Within harmonic transition-state theory on r²SCAN+rVV10//rev-vdW-DF2, the surface step Si3H8* → SiH3SiHSiH3* + H* on the Ni termination of δ-Ni2Si(100) (cell axes b < a < c) covered beforehand with 2.9 CH2CHCH2 per nm² (cell cross-section 1.05 nm^2) (remark: the same calculation in rev-vdW-DF2 missed its lab check on clean surfaces' barriers; the layer rearranges into a higher form than its reference, and a lower one may exist; an adsorbate has partly split; an adsorbed state may be short-lived) is found to have a log10 of the backward rate constant in s⁻¹ (300 °C, per site at unit coverages) of 9.9. the surface reaction IrH(PF3)4_ads → Ir(PF3)4_ads + H_ads on Ir(111) with 3.7 × 10¹⁴ cm⁻² of preadsorbed N (cell cross-section 1.61 nm^2) was studied in harmonic transition-state theory on RPBE//rev-vdW-DF2 (remark: an adsorbed state may be short-lived; the barrier may be too low, as DFT didn't follow the whole path), where its log10 of the backward rate constant in s⁻¹ (300 °C, per site at unit coverages) equals 8.3.